{"formula": "ordered AlP0.25As0.25Sb0.5", "sg": "Cm, monoclinic", "case": "+2% biaxial strain in the (100) plane", "xc": "HSE06@PBE", "calculated bandgap [eV]": 0.9}
{"formula": "SnSi2Ge3", "sg": "P3m1, trigonal", "xc": "DFT-HSE06", "calculated bandgap [eV]": 0.0}
{"formula": "TaVO5 (tantalum vanadium oxide)", "sg": "I4mm, tetragonal", "case": "at 2 GPa", "xc": "DFT-PBEsol", "remark": "doubtful: the gap is so narrow that the bands may be crossed or inverted", "calculated bandgap [eV]": 0.1}
{"formula": "K2NaAsCl6", "sg": "Fm-3m, cubic", "case": "at 1 GPa", "xc": "HSE06@PBE", "calculated bandgap [eV]": 4.0}
{"formula": "RuV2NbO8 (ruthenium vanadium niobium oxide)", "sg": "Cm, monoclinic", "case": "+1.5% uniaxial strain along [001]", "xc": "DFT-PBE", "calculated bandgap [eV]": 0.0}
{"formula": "ordered In0.25Ga0.75Te0.375Se0.625", "sg": "P3m1, trigonal", "xc": "DFT (LDA)", "calculated bandgap [eV]": 0.3}
{"formula": "ordered W0.75Mo0.25Te0.25Se1.75", "sg": "Pm, monoclinic", "case": "-1.5% biaxial strain in the (001) plane", "xc": "DFT-r2SCAN", "calculated bandgap [eV]": 0.0}
{"formula": "Y3AlN4", "sg": "P-43m", "xc": "GW (G₀W₀@PBE)", "calculated bandgap [eV]": 1.5}
{"formula": "Sc2YN3 (scandium yttrium nitride)", "sg": "P-3m1, trigonal", "xc": "PW91", "calculated bandgap [eV]": 0.0}
{"formula": "Si-I", "xc": "GW (G₀W₀@PBE)", "calculated bandgap [eV]": 1.1, "observed": "band gap = 1.1 eV (crystalline)"}
{"formula": "ZrO2 (zirconium oxide)", "sg": "P42/nmc, tetragonal", "xc": "DFT (LDA)", "calculated bandgap [eV]": 3.9, "observed": "band gap = 5.8 eV (tetragonal)"}
{"formula": "In2GaAl3N6 (indium gallium aluminum nitride)", "sg": "Cm, monoclinic", "xc": "DFT-PBEsol", "calculated bandgap [eV]": 1.5}
{"formula": "ordered Ga0.5Al0.5N", "sg": "P3m1, trigonal", "case": "+0.5% biaxial strain in the (0001) plane", "xc": "DFT-HSE06", "calculated bandgap [eV]": 4.1}
{"formula": "ZnIn2O4", "sg": "Pnma", "xc": "HSE06@PBE", "remark": "doubtful: the k-points may have missed a band edge, or a crossing of bands", "calculated bandgap [eV]": 2.1}
{"formula": "ordered In0.5Al0.5P0.5Sb0.5", "sg": "Pmm2, orthorhombic", "case": "-3% uniaxial strain along [001]", "xc": "HSE06@PBE", "calculated bandgap [eV]": 1.0}
{"formula": "In2AlN3 (indium aluminum nitride)", "sg": "Cmc21, orthorhombic", "case": "+0.75% biaxial strain in the (100) plane", "xc": "HSE06@PBE", "calculated bandgap [eV]": 1.6}
{"formula": "ordered GaP0.5As0.5", "sg": "Cm, monoclinic", "xc": "PBE0@PBE", "calculated bandgap [eV]": 1.6, "observed": "GaP0.5As0.5 (alloy, F-43m): band gap = 2.05 eV"}
{"formula": "CdCoF4", "sg": "Cmmm", "xc": "DFT-HSE06", "calculated bandgap [eV]": 3.6}
{"formula": "hcp Co", "case": "-1.2% biaxial strain in the (0001) plane", "xc": "DFT-PBEsol", "calculated bandgap [eV]": 0.0, "observed": "unstrained Co (P63/mmc): band gap = 0 eV (a metal, no gap)"}
{"formula": "NiPd5Br2 (nickel palladium bromide)", "case": "2D form", "xc": "DFT-r2SCAN", "calculated bandgap [eV]": 0.0}
{"formula": "Ga3PAs2", "sg": "P63mc, hexagonal", "case": "+1.6% biaxial strain in the (10-10) plane", "xc": "DFT-PBE", "calculated bandgap [eV]": 0.2}
{"formula": "ordered Ge0.5Si1.5C3", "sg": "R3m, rhombohedral", "xc": "rev-vdW-DF2", "calculated bandgap [eV]": 0.0}
{"formula": "MoSeTe", "sg": "P-6m2, hexagonal", "case": "-1% biaxial strain in the (0001) plane", "xc": "GW (G₀W₀@PBE)", "remark": "doubtful", "calculated bandgap [eV]": 1.1}
{"formula": "MgAl2S2Se2", "sg": "I41md, tetragonal", "xc": "PBE0", "calculated bandgap [eV]": 3.3}